Computed values

DFT (r2SCAN) run on Sr3InO in Pm-3m finished: lattice parameter a = 5.201 Å
SOGGA run on Hf2MnCo3 in No. 194, point defect Nb_Hf, 1/12 substitution (remark: not the ground state; doubtful: it includes the strain energy of another functional's geometry) finished: energy of substitution = 0.72 eV
DFT (r2SCAN) run on Lu2O2S in P-3m1, N substituting for O, 1 in 12 finished: total spin magnetic moment of the cell = 1 μB, maximum site-projected spin moment = 0.645 μB
MACE-MPA-0 (machine-learned potential) run on Mg2RhNiSb2 in No. 72 finished: K_0 = 68 GPa
DFT (LDA) run on CaGe3S4 in No. 6 finished: Poisson's ratio (Voigt–Reuss–Hill average) = 0.238
DFT-PBEsol run on In4GaP2As3 in No. 5, (100) surface plane, 9.3-Å-thick slab finished: γ_surf = 0.82 J m⁻²
SOGGA run on Cs2NiCl5 in No. 107 finished: net magnetic moment μ = 0.12 Bohr magnetons per atom
HSE12s run on NiB4 in No. 166, (11-20) surface plane, 8.7-Å-thick slab (remark: doubtful: it includes the strain energy of another functional's geometry) finished: γ_surf = 2.66 J m⁻²
hybrid DFT (HSE06) run on AlIn2N2Sb in No. 8 finished: theoretical band-gap energy = 0.00 eV
r2SCAN+rVV10 run on Ti2WCu in No. 123, point defect W_Ti^0, relative to the pure elements, supercell of 32 atoms finished: formation energy E_f = 0.50 eV
DFT-PBEsol run on Y2Pt3AuAl4 in No. 115, point defect Au_i^0, calculated in a cell of 30 atoms finished: average DOS within approximately ±0.4 eV of the Fermi level = 0.505 states/eV per atom
DFT-PBEsol run on Rb2Cu2ZrS4 in No. 12 finished: atomic volume = 21.1 Å³ per atom
r2SCAN+SOC run on rutile germanium dioxide, point defect B_Ge, dopant: B, 25% finished: total spin magnetic moment of the cell = 0.997 μB, maximum site-projected spin moment = 0.304 μB, largest single-atom μ_orb (magnitude) = 0.002 μB
MS0 run on LaAlB2O6 in No. 148, point defect Ti_La, 1/4 substitution finished: total spin magnetic moment of the cell = 1 μB, maximum site-projected spin moment = 0.941 μB
WC run on Ag6Au in Fmmm finished: theoretical band-gap energy = 0.00 eV
r2SCAN0 run on BaSiSe3 in No. 12, point defect As_Se (3-fold site), dopant: As, 8.33% finished: theoretical gap between the highest occupied and lowest unoccupied levels = 2.325 eV, total spin magnetic moment of the cell = 1 μB, maximum site-projected spin moment = 0.348 μB
DFT-PBEsol run on CaZn2Al2, thin (100)-oriented layer, approximately 8 Å thick, with Ga on the outermost Al sites finished: mean nearest-neighbour distance = 2.634 Å, thickness between the outermost atoms = 6.334 Å, nearest-neighbour separation between a substitutional atom and the host film = 2.553 Å
mBJ run on Cd3STe2 in P3m1 finished: theoretical widest band gap in the vicinity of the Fermi level = 1.303 eV, theoretical gap between the highest occupied and lowest unoccupied levels = 1.303 eV
DFT-PBEsol run on Cd4SnGeO8 in F-43m finished: theoretical widest band gap in the vicinity of the Fermi level = 0.357 eV, theoretical gap between the highest occupied and lowest unoccupied levels = 0.357 eV
DFT-PBEsol run on La2Pt3Zn2 in No. 11, point defect La_i^0, calculated in a cell of 28 atoms finished: average DOS within approximately ±0.4 eV of the Fermi level = 0.534 states/eV per atom
DFT-PBEsol run on GaAlN2 in No. 160, point defect O_N (next to 1 Al and 3 Ga), 1/16 substitution finished: energy of substitution = -0.77 eV
hybrid DFT (HSE06) run on ScGa4AlN6 in No. 156 finished: theoretical widest band gap in the vicinity of the Fermi level = 3.654 eV, theoretical gap between the highest occupied and lowest unoccupied levels = 3.654 eV
DFT (r2SCAN) run on LaZnHfAs3 in No. 11, point defect Va_La^0, calculated in a cell of 24 atoms finished: average DOS within approximately ±0.4 eV of the Fermi level = 0.299 states/eV per atom
DFT-PBEsol run on δ-Pd2Al3, point defect W_Al (6-fold site), dopant: W, 5.56% finished: average DOS within approximately ±0.4 eV of the Fermi level = 0.379 states/eV per atom